Simulation summary

* BaGa4O7 (C2/c): N12-SX theoretical maximum gap around the Fermi energy 4.499 eV, theoretical energy gap between occupied and unoccupied states 4.499 eV
* Zn3Al2Zr3N8 (Cm), neutral Zn self-interstitial, supercell size: 32 atoms: HSE06 theoretical maximum gap around the Fermi energy 1.266 eV, theoretical energy gap between occupied and unoccupied states 1.149 eV
* In6AlP6As (P1), Si incorporated on the P sublattice (site 4 of 6), 1/12 substitution: HSE06 theoretical maximum gap around the Fermi energy 1.272 eV, theoretical energy gap between occupied and unoccupied states 0.000 eV
* SrSc2O4 (Fd-3m): r2SCANh theoretical maximum gap around the Fermi energy 5.004 eV, theoretical energy gap between occupied and unoccupied states 5.004 eV
* Ca3MgO4 (Pmmm), neutral Mg self-interstitial, supercell size: 32 atoms: PBE0 theoretical maximum gap around the Fermi energy 3.791 eV, theoretical energy gap between occupied and unoccupied states 1.768 eV
* zincblende ZnS, Au incorporated on the Zn sublattice, x_Au = 6.25%: HSE06 theoretical maximum gap around the Fermi energy 2.796 eV, theoretical energy gap between occupied and unoccupied states 0.000 eV [experimental value: undoped ZnS (zincblende, F-43m): band gap = 3.7 eV (300 K)]
* ordered In0.5Ga0.5MnO3 (R3): PBE0-1/3 (remark: doubtful) theoretical maximum gap around the Fermi energy 2.845 eV
* ZnInAlO4 (Cmcm): BLYP theoretical maximum gap around the Fermi energy 1.774 eV, theoretical energy gap between occupied and unoccupied states 1.774 eV